Computed values

TS2 for NH3-assisted Ge–Si hydrolysis of Ge(SiH3)(OH)2-SiH3 (SiGe cluster model) in water, 3 further explicit waters, etchant at 1 mol/L, associative path; at this point: Ge-Si breaks by ωB97M-V/SMD//B3LYP-D4 (remark: the vibrations don't confirm a saddle) => Wiberg bond index of the Ge–Si bond to the leaving group 0.10, IAO-derived charge of the germanium center 1.28 e, charge of the departing Si atom in the intrinsic atomic orbital basis -0.30 e
second transition state of F⁻ attack on the SiGe model cluster Ge(SiH3)(OH)2-SiH3 in aqueous solution (Ge–Si cleavage pathway), 3 further explicit waters, etchant at 1 mol/L, associative path; at this point: Ge-Si breaks by ωB97M-V/SMD//B3LYP-D4 => Wiberg bond index of the Ge–Si bond to the leaving group 0.08, IAO-derived charge of the germanium center 1.35 e, charge of the departing Si atom in the intrinsic atomic orbital basis -0.29 e
second transition state in the aqueous oxidation of the Ge-Si bond of GeH(SiH3)F-SiH3 (a cluster model of SiGe) by peracetic acid, 3 further explicit waters, etchant at 1 mol/L, multistep oxidation; at this point: Ge-O forms, Ge-Si breaks, O-O breaks and H transfer by ωB97M-V/SMD//B3LYP-D4 => Wiberg bond index of the Ge–Si bond to the leaving group 0.73, IAO-derived charge of the germanium center 0.42 e, charge of the departing Si atom in the intrinsic atomic orbital basis 0.70 e, Wiberg bond index (WBI) for the incipient Ge–O bond 0.14
second transition state in the aqueous oxidation of the Ge-Si bond of Ge(OH)3-SiH3 (a cluster model of SiGe) by HO2⁻, 3 further explicit waters, etchant at 1 mol/L, multistep oxidation; at this point: Ge-Si breaks by ωB97M-V/SMD//B3LYP-D4 => Wiberg bond index of the Ge–Si bond to the leaving group 0.57, IAO-derived charge of the germanium center 1.06 e, charge of the departing Si atom in the intrinsic atomic orbital basis 0.72 e